Simulation summary

| Compound | Space group | System | Method | Result |
|---|---|---|---|---|
| PbHg$_3$Se$_4$ | I-42m | - | MACE-MPA-0 (machine-learned potential) | volume 33.6 Å³/atom |
| CdHg$_2$Zn$_2$Se$_5$ | Imm2 | (0 1 0)-oriented surface, 4.2-Å-thick slab | DFT-LDA | ionization energy 5.39 eV |
| MoCo$_2$ | Cmcm | (0 0 1)-oriented surface, 4.1-Å-thick slab | r2SCAN meta-GGA | density of states within about 0.2 eV of the Fermi level 1.323 states/eV per atom; spin polarisation near the Fermi level -11.94 %; largest spin moment on one atom 1.615 μB |
| Sc$_6$Sn$_2$O | P-3m1 | - | r2SCAN-L | density of states within about 0.4 eV of the Fermi level 1.093 states/eV per atom |
| Mg2Si | Fm-3m | (111) surface, 14.6 Å film | SevenNet-l3i5 (machine-learned potential) | surface energy 0.47 J/m2 |
| Ti$_8$Ni$_2$CuAg | I4/mmm | - | optPBE-vdW | density of states within about 0.4 eV of the Fermi level 0.803 states/eV per atom; energy of mixing from Ti4NiCu and Ti4NiAg in the P4/mmm structure 11.03 meV/atom |
| Sc4AsSbBi2 | P2/m | neutral Bi vacancy (site 2 of 2), 32-atom cell, from the pure elements | DFT (PBEsol) | formation energy 2.43 eV |
| Hf$_3$ZrNb$_2$N$_6$ | P-6m2 | point defect Vac$_{\mathrm{Hf}}$ (q = 0) (site 2 of 2), 48-atom simulation cell, with respect to the elemental phases | r2SCAN+SOC | formation energy 3.25 eV |